Computed values

We ran MACE-MPA-0 (machine-learned potential) on Ba3Sc4O9 (space group R-3) and found that its lowest optical phonon at the zone centre (negative if imaginary) is 51.97 cm⁻¹. We ran HISS on tetragonal BeZn₄S₅ (space group I4̄m2, no. 119) and found that its computed band gap is 4.32 eV. We ran r2SCAN on monoclinic Ba₂CaSnS₄ (space group P2/m, no. 10) and found that its volume is 28.4 Å³/atom. When tetragonal Ba₄Bi₂O (space group I4mm, no. 107) (in the Sr₄Bi₂O lattice) is calculated with PBEsol (remark: doubtful: the gap is so narrow that the bands may be crossed or inverted), the computed band gap is 0.09 eV.